Calculated properties

When PbCa3H2 (Cmcm) is calculated with r²SCAN + SOC (remark: The undoped crystal's own electrons and holes change the coefficient by 10 μV/K or more up to 10¹⁸ per cm³ at 300 K, up to 10¹⁹ at 600 K and up to 10¹⁹ at 900 K, and the second set's often at heavier doping and lower temperature too. Those values hang on the gap, and on giving electrons and holes the same relaxation time. r2SCAN usually makes a gap too narrow. HSE06 gives these bands a gap of 0.26 eV), the undoped b-axis Seebeck coefficient at 600 K is -137 uV/K and the undoped b-axis Seebeck coefficient at 900 K is -125 uV/K.

We ran DFT (r2SCAN) on IrNa3Cl6 (P21/c) and found that its EFG tensor eigenvalue V_zz for Ir is -1.21 ×10²¹ V/m², its quadrupole asymmetry parameter for iridium is 0.63, its magnitude of the Ir quadrupole coupling constant is 23.8 MHz and its max. NQR freq. (Ir) is 12.7 MHz.

We ran DD-RSH-CAM on chromium on the zinc site in orthorhombic ZnCu2GeS4 and found that its charge-state transition level (0/-1) referenced to the VBM is 2.21 eV and its charge-state transition level (0/-1) under the CBM is 0.10 eV.

We ran r²SCAN+rVV10 on Y10CsC4I18 (P-1) and found that its formation energy per atom is -1.47 eV atom⁻¹.

We ran DFT (r2SCAN) on CrMn5O8 (C2/m) and found that its Weiss constant θ is -311 K.

When the interface of Si0.15625Ge0.71875Sn0.125 with Ge on Ge(001) is calculated with HSE06 + SOC, the electron barrier from Si0.15625Ge0.71875Sn0.125 into Ge is -0.047 eV, the hole barrier from Si0.15625Ge0.71875Sn0.125 into Ge is 0.069 eV and the theoretical band gap E_g of Si0.15625Ge0.71875Sn0.125 is 0.694 eV.

We ran DFT (r2SCAN) on SnCdCu2Se2S2 (Fmm2) and found that its r.m.s. amplitude of vibration of tin parallel to the a axis at 298 K is 0.100 Å, its √⟨u_b²⟩ of Sn at 298 K is 0.102 Å, its rms thermal displacement of Sn atoms parallel to c at 298 K is 0.096 Å, its r.m.s. amplitude of vibration of selenium parallel to the a axis at 298 K is 0.104 Å, its √⟨u_b²⟩ of Se at 298 K is 0.115 Å and its rms thermal displacement of Se atoms parallel to c at 298 K is 0.103 Å.

When AuPtSbO6 (C2/c) is calculated with DFT (r2SCAN), the electron effective mass m* is 0.64 m_0.

We ran DFT (r2SCAN) on Ti5TaIr2 (P-4m2) and found that its magnitude of the Ir quadrupole coupling constant is 89.1 MHz and its max. NQR freq. (Ir) is 45.0 MHz.

When AuSb3 (R-3m) is calculated with r²SCAN+rVV10, the EFG tensor eigenvalue V_zz for Au is 2.95 ×10²¹ V/m², the quadrupole asymmetry parameter for gold is 0.00, the magnitude of the Au quadrupole coupling constant is 39.0 MHz and the max. NQR freq. (Au) is 19.5 MHz.

We ran r²SCAN + SOC on CrLaAsO (P4/nmm) and found that its magneto-crystalline anisotropy energy density K_MCA is 0.30 MJ/m³ and its magnetic anisotropy energy (MAE) is 0.14 meV per magnetic atom.

When Ga2Y2Sr (P4/mbm) is calculated with DFT (r2SCAN), the EFG tensor eigenvalue V_zz for Ga is -5.16 ×10²¹ V/m², the quadrupole asymmetry parameter for gallium is 0.56, the magnitude of the Ga quadrupole coupling constant is 21.3 MHz and the max. NQR freq. (Ga) is 11.2 MHz.

We ran DFT (r2SCAN) on the 193Ir nuclear gamma resonance (NGR) spectrum of PtIrLa3 (C2/m) and found that its quadrupole splitting ΔE_Q of Ir is -1.71 mm/s, its EFG tensor eigenvalue V_zz for Ir is -10.0 ×10²¹ V/m² and its quadrupole asymmetry parameter for iridium is 0.81.

When B4C(010) on top of ThS2(100) is calculated with r²SCAN+rVV10, the interfacial dipole energy is -0.50 eV.

We ran r²SCAN + SOC on AlVB4 (P6/mmm) and found that its magneto-crystalline anisotropy energy density K_MCA is 0.0037 MJ/m³ and its magnetic anisotropy energy (MAE) is 0.0011 meV per magnetic atom.

When Rb3Hg2F9 (P-3m1) is calculated with DFT (r2SCAN), the EFG tensor eigenvalue V_zz for Hg is 6.78 ×10²¹ V/m², the quadrupole asymmetry parameter for mercury is 0.39, the magnitude of the Hg quadrupole coupling constant is 63.4 MHz and the max. NQR freq. (Hg) is 32.5 MHz.